First-principles data

Formula; Symmetry; Theory; Result
SrTiPt2Zn; No. 119; r2SCAN; "real part of the dielectric constant at a wavelength of 633 nm 1.7; imaginary dielectric function ε2(633 nm) 17"
DyNi4Si; No. 65; r2SCAN; "⟨q_Bader⟩(Dy) 1.61 e; ⟨q_Bader⟩(Ni) -0.42 e; ⟨q_Bader⟩(Si) 0.08 e"
Li4TlSbO6; No. 12; r2SCAN shifted to the HSE06 gap; "refractive index nb at 589 nm 1.97; index of refraction at 589 nm for light polarized 31° from the c-axis 2.00; n(589 nm) at 48° from the a axis 2.05"
Sc2Se; No. 12; r2SCAN; "imaginary part of the interband dielectric function at 0.5 eV 39; imaginary part of the interband dielectric function at 0.75 eV 30; imaginary part of the interband dielectric function at 1 eV 22; imaginary part of the interband dielectric function at 1.25 eV 13; imaginary part of the interband dielectric function at 1.5 eV 12; imaginary part of the interband dielectric function at 2 eV 13"
LaRhF6; No. 148; r2SCAN; "dE_g/dP 27.1 meV/GPa; calculated hydrostatic deformation potential of the gap (dE_g/dlnV) -0.44 eV; calculated direct-gap volume deformation potential aV -0.74 eV; bulk modulus under hydrostatic loading 16.4 GPa"
Mg12PdIn3; No. 123; r2SCAN; "average atomic basin volume of magnesium from Bader analysis 10.0 Å3; average atomic basin volume of palladium from Bader analysis 56.7 Å3; average atomic basin volume of indium from Bader analysis 53.8 Å3"
MgV3O4F4; Pm; r2SCAN+U; "vanadium 3d occupation number per atom 3.0; DOS-weighted average of E − E_VBM over occupied V 3d states -2.98 eV; oxygen 2p occupation number per atom 4.9; DOS-weighted average of E − E_VBM over occupied O 2p states -4.26 eV; fluorine 2p occupation number per atom 5.7; DOS-weighted average of E − E_VBM over occupied F 2p states -6.44 eV"
Cu2BeGeS4; No. 121; r2SCAN shifted to the HSE06 gap; "static refractive index n(0) 2.65; high-frequency dielectric constant 7.03; refractive index at a wavelength of 589 nm 2.95; long-wavelength refractive-index anisotropy 0.127; birefringence Δn at 589 nm 0.241; direct absorption edge (α = 1 μm⁻¹) 1.66 eV"
Ni2IrPt3; Cmmm; r2SCAN; "nickel 3d occupation number per atom 8.7; nickel 3d band centre (filled states only, Fermi level at zero) -1.98 eV; iridium 5d occupation number per atom 7.9; iridium 5d band centre (filled states only, Fermi level at zero) -3.36 eV; platinum 5d occupation number per atom 8.9; platinum 5d band centre (filled states only, Fermi level at zero) -3.95 eV"
Y3ScC2Se2; No. 156; HSE06; "calculated minimum direct band gap 1.07 eV; calculated band gap including spin-orbit coupling 0.33 eV; calculated minimum direct band gap with spin-orbit coupling 1.07 eV"
GaTeCl; No. 58; r2SCAN+rVV10 shifted to the HSE06 gap; "static refractive index n(0) 2.43; high-frequency dielectric constant 5.88; refractive index at a wavelength of 589 nm 2.60; long-wavelength refractive-index anisotropy 0.264; birefringence Δn at 589 nm 0.381; Abbe number 10"
YNiCu2Zn; No. 44; r2SCAN; "Vzz(Y) 6.49 ×10²¹ V/m²; ηQ(Y) 0.04; Vzz(Ni) -2.54 ×10²¹ V/m²; ηQ(Ni) 0.22; magnitude of the Ni quadrupole coupling constant 9.95 MHz; position of the highest-frequency peak in the nickel NQR spectrum 5.02 MHz"